{"compound": "YFeCu", "space_group": "Imma", "method": "PBE", "net magnetic moment [μB/atom]": 0.4}
{"compound": "Hf₂Ti₃NbN₆", "space_group": "C2/m", "method": "PET-MAD-S 1.6 (machine-learned potential)", "bulk modulus [GPa]": 241}
{"compound": "B20 PtAl", "system": "at a pressure of 4 GPa", "method": "r2SCAN", "volume [Å³/atom]": 14}
{"compound": "CaMnPBr", "space_group": "P4/mmm", "method": "PBEsol", "remark": "not the ground state", "formation energy [eV/atom]": -0.6}
{"compound": "Mo₆PtAl", "space_group": "Pm-3", "system": "+3% axial strain in the [110] direction", "method": "PBEsol", "density [g/cm³]": 10.85, "mean distance to the nearest neighbour [Å]": 2.517, "shortest distance from Mo to its first shell of neighbours [Å]": 2.417, "longest distance from Mo to its first shell of neighbours [Å]": 3.109, "mean transverse strain [%]": -0.890}
{"compound": "ZrSiC₂", "space_group": "P3m1", "method": "PBE", "calculated band gap [eV]": 1.1}
{"compound": "Ga₄Al₂Sb₂PN₃", "space_group": "Pm", "system": "+2.4% [001] uniaxial strain, lateral dimensions fixed", "method": "PBEsol", "mean distance to the nearest neighbour [Å]": 2.095, "shortest distance from Sb to its first shell of neighbours [Å]": 2.567, "longest distance from Sb to its first shell of neighbours [Å]": 2.793}
{"compound": "silicon dicarbide (SiC₂)", "space_group": "P-3m1", "system": "(0001)-plane biaxial strain: -1%", "method": "PBE", "calculated band gap [eV]": 0.0}
{"compound": "Cs₂Mn₃N₂Se", "space_group": "P6/mmm", "method": "PBE", "remark": "not the ground state", "density [g/cm³]": 3.400, "lattice constant a [Å]": 6.482, "mean distance from the Mn site to its 2 nearest neighbours [Å]": 1.871}
{"compound": "SrBi₂Mn₂O₈", "space_group": "R-3", "method": "PBE+U", "calculated gap between filled and empty bands at the mesh's k-points, which can be wider than the band gap (0 if under 0.1 eV) [eV]": 0.85}
{"compound": "CdHgPBr", "space_group": "Pmm2", "system": "at a pressure of 4 GPa", "method": "PBEsol", "volume [Å³/atom]": 27}
{"compound": "MnFeNi", "space_group": "Cm", "method": "PBE", "volume [Å³/atom]": 11}